Computed values

We ran PBEsol on Sc<sub>4</sub>Cu<sub>3</sub>Ag<sub>3</sub> [Amm2, No. 38] and found that its DOS near E<sub>F</sub> (about ±0.4 eV) is 0.670 states/eV per atom, its arithmetic mean of the Voigt and Reuss shear moduli is 34.15 GPa, its isotropic Young's modulus in the Voigt–Reuss–Hill (VRH) scheme is 92.19 GPa, its highest Γ-point phonon frequency of the simulation cell is 244.5 1/cm, its energy of mixing ΔE<sub>mix</sub> (reference states: Sc<sub>2</sub>Ag<sub>3</sub> and Sc<sub>2</sub>Cu<sub>3</sub>, both in space group I4/mmm) is 26.75 meV per atom and its ν (Hill average) is 0.350.

We ran LDA on the Pt<sub>Ni</sub> defect in Mg<sub>5</sub>Ni [P-62m, No. 189] (1-in-6 replacement) and found that its DOS near E<sub>F</sub> (about ±0.4 eV) is 0.421 states/eV per atom.

When Sb substituting for Sn (site 1 of 7) in CdSn7O8 [P4mm] (1 in 14) is calculated with HISS, the DOS near E<sub>F</sub> (about ±0.4 eV) is 0.106 states/eV per atom.

When the Ni<sub>Co</sub> defect in ScCoIn<sub>5</sub> [P4/mmm, No. 123] (1-in-4 replacement) is calculated with HSE06, the DOS near E<sub>F</sub> (about ±0.4 eV) is 0.325 states/eV per atom.

We ran HSE06 on the Hf<sub>Ca</sub> defect in CaMg<sub>3</sub> [P6<sub>3</sub>/mmc, No. 194] (1-in-12 replacement) and found that its DOS near E<sub>F</sub> (about ±0.4 eV) is 0.503 states/eV per atom.

When the Ge<sub>Al</sub> defect (next to 4 Rh and 4 Ru) in RuRhCoAl<sub>3</sub> [P4mm, No. 99] (1-in-12 replacement) is calculated with OFR2, the DOS near E<sub>F</sub> (about ±0.4 eV) is 0.355 states/eV per atom.

We ran HSE06 on Pt<sub>6</sub>Zn<sub>8</sub>Al [R-3, No. 148] and found that its DOS near E<sub>F</sub> (about ±0.4 eV) is 0.316 states/eV per atom.

We ran r2SCAN on the Ge<sub>Te</sub>[0] defect in Sc<sub>10</sub>Ge<sub>3</sub>Te<sub>3</sub> [P-62m, No. 189] (32-atom supercell) and found that its DOS near E<sub>F</sub> (about ±0.4 eV) is 0.745 states/eV per atom.

We ran BEEF-vdW on the P<sub>As</sub> defect (site 1 of 2) in Sc<sub>4</sub>As<sub>3</sub>Te [P6<sub>3</sub>/mmc, No. 194] (1-in-18 replacement) and found that its DOS near E<sub>F</sub> (about ±0.4 eV) is 0.325 states/eV per atom.

When the Zn<sub>Al</sub> defect (7-fold site) in Mg<sub>2</sub>La<sub>3</sub>Al<sub>7</sub> [R-3m, No. 166] (1-in-28 replacement) is calculated with LDA, the DOS near E<sub>F</sub> (about ±0.4 eV) is 0.392 states/eV per atom.

We ran LDA on a neutral Ti-on-Mg antisite (site 2 of 2) in Mg7TiH16 [Fm-3m] (24-atom cell) and found that its DOS near E<sub>F</sub> (about ±0.4 eV) is 0.205 states/eV per atom, its total magnetization of the cell is 1.184 μ_B and its highest spin magnetic moment among all atomic sites is 0.582 μ_B.

When the As<sub>Fe</sub> defect in FeAl<sub>6</sub> [Cmcm, No. 63] (1-in-4 replacement) is calculated with r2SCAN, the DOS near E<sub>F</sub> (about ±0.4 eV) is 0.383 states/eV per atom.